DFT results

compound & case & method & remark & result \\
\hline
a-InGaZnO$_4$ (low density, 4.75 g/cc) & O atom (bonded to 2 In and 1 Ga at 1.81 to 2.37 Å), defect-free quenched configuration #2 & HSE06 on r2SCAN geometries & such values missed their lab check; a learned potential made the glass & quadrupole coupling C_Q of ¹⁷O -4.38 MHz \\
amorphous In-Ga-Zn oxide (In:Ga:Zn = 3:2:1) & O atom (bonded to 2 In, 1 Ga and 1 Zn; 3.63 Å from the defect) at interstitial H (charge -1; as H on metal; nearest metals Ga at 1.8 Å, In at 2.0 Å, Zn at 2.4 Å, In at 2.5 Å and Ga at 2.8 Å) & HSE06 on r2SCAN geometries & such values missed their lab check; a learned potential made the glass; usually not the lowest form at this charge; includes a lasting rearrangement of the glass; the sign means little, as η is near 1 & quadrupole coupling C_Q of ¹⁷O -1.82 MHz \\
amorphous In-Ga-Zn oxide (In:Ga:Zn = 2:1:1) & O atom (bonded to 1 In and 3 Zn; 3.14 Å from the defect) at interstitial H (charge +1; as a hydroxyl; nearest metals In at 2.6 Å, In at 2.8 Å, Ga at 2.8 Å, In at 2.9 Å and Ga at 3.1 Å) & DFT-r2SCAN & such values missed their lab check; a learned potential made the glass & quadrupole coupling C_Q of ¹⁷O -3.31 MHz; field-gradient asymmetry η 0.81 \\
amorphous In-Ga-Zn oxide (In:Ga:Zn = 2:2:1) & O atom (bonded to 3 In and 1 Zn; 2.64 Å from the defect) at interstitial H (charge -1; as H on metal; nearest metals Zn at 1.6 Å, In at 2.1 Å, Ga at 2.7 Å, In at 2.8 Å and In at 3.3 Å) & DFT-r2SCAN & such values missed their lab check; a learned potential made the glass; usually not the lowest form at this charge; includes a lasting rearrangement of the glass & quadrupole coupling C_Q of ¹⁷O -2.52 MHz; field-gradient asymmetry η 0.47 \\
amorphous In-Ga-Zn-O (In:Ga:Zn = 4:2:3) & O atom (bonded to 2 In and 1 Zn; 3.17 Å from the defect) at interstitial H (charge +1; as a hydroxyl; nearest metals Zn at 2.4 Å, In at 2.4 Å, In at 2.7 Å, In at 2.8 Å and In at 3.0 Å) & LAK on r2SCAN geometries & such values missed their lab check; a learned potential made the glass & quadrupole coupling C_Q of ¹⁷O -5.05 MHz \\
amorphous In-Ga-Zn-O (In:Ga:Zn = 1:1:2) & O atom (bonded to 1 In, 1 Ga and 2 Zn; 3.24 Å from the defect) at an O vacancy holding one H (charge +1; as H on metal; the missing O was bonded to 1 Ga and 2 Zn; nearest metals Ga at 1.8 Å, Zn at 2.0 Å, Zn at 2.5 Å, Zn at 3.5 Å and Zn at 3.7 Å) & LAK on r2SCAN geometries & such values missed their lab check; a learned potential made the glass & quadrupole coupling C_Q of ¹⁷O 3.50 MHz \\
amorphous In-Ga-Zn-O (In:Ga:Zn = 1:4:1) & O atom (bonded to 3 Ga; 2.60 Å from the defect) at interstitial H (charge -1; as H on metal; nearest metals Ga at 1.5 Å, Zn at 1.7 Å, Ga at 2.9 Å, Ga at 3.3 Å and Ga at 3.4 Å) & HSE06 on r2SCAN geometries & such values missed their lab check; a learned potential made the glass; usually not the lowest form at this charge & quadrupole coupling C_Q of ¹⁷O 6.04 MHz \\
amorphous In-Ga-Zn-O (In:Ga:Zn = 1:3:6) & O atom (bonded to 4 Zn; 3.28 Å from the defect) at interstitial H (charge +1; as a hydroxyl; nearest metals Zn at 2.5 Å, Zn at 2.5 Å, In at 2.7 Å, Ga at 2.9 Å and Zn at 3.0 Å) & HSE06 on r2SCAN geometries & such values missed their lab check; a learned potential made the glass; the structure isn't a minimum in HSE06 & quadrupole coupling C_Q of ¹⁷O -2.49 MHz \\
Ga$_2$O$_3$ (amorphous) & O atom (bonded to 3 Ga at 1.83 to 1.93 Å) (the lower in coupling of 2 such), defect-free quenched configuration #2 & LAK on r2SCAN geometries & such values missed their lab check; a learned potential made the glass & quadrupole coupling C_Q of ¹⁷O 5.68 MHz \\
amorphous In-Ga oxide (In:Ga = 1:1) & O atom (bonded to 1 In and 2 Ga at 1.83 to 2.16 Å), defect-free, quenched sample 4 & LAK on r2SCAN geometries & such values missed their lab check; a learned potential made the glass & quadrupole coupling C_Q of ¹⁷O 5.48 MHz \\
amorphous In-Ga-Zn oxide (In:Ga:Zn = 1:2:1) & O atom (bonded to 2 Ga and 1 Zn; 2.72 Å from the defect) at an O vacancy holding one H (charge +1; as H on metal; the missing O was bonded to 1 In, 1 Ga and 1 Zn; nearest metals Ga at 1.8 Å, In at 2.1 Å, Zn at 2.5 Å, Ga at 2.8 Å and Zn at 3.4 Å) & LAK on r2SCAN geometries & such values missed their lab check; a learned potential made the glass; the sign means little, as η is near 1 & quadrupole coupling C_Q of ¹⁷O -2.71 MHz \\
amorphous InZnO_x (In/Zn = 1/5) & O atom (bonded to 1 In and 3 Zn; 3.06 Å from the defect) at interstitial H (charge +1; as a hydroxyl; nearest metals Zn at 2.4 Å, Zn at 2.4 Å, Zn at 2.6 Å, Zn at 2.7 Å and Zn at 2.7 Å) & HSE06 on r2SCAN geometries & such values missed their lab check; a learned potential made the glass & quadrupole coupling C_Q of ¹⁷O 1.94 MHz \\
amorphous InZnO_x (In/Zn = 1/1) & O atom (bonded to 1 In and 2 Zn; 2.82 Å from the defect) at an O vacancy holding one H (charge -1; as H on metal; the missing O was bonded to 2 In and 1 Zn; nearest metals In at 1.9 Å, Zn at 2.1 Å, In at 2.2 Å, In at 3.2 Å and Zn at 3.6 Å) & HSE06 on r2SCAN geometries & such values missed their lab check; a learned potential made the glass; the structure isn't a minimum in HSE06; it may ionize in a larger cell; metals trap two of the electrons, and in HSE06 such forms are almost never as stable as charge +1 & quadrupole coupling C_Q of ¹⁷O 4.50 MHz \\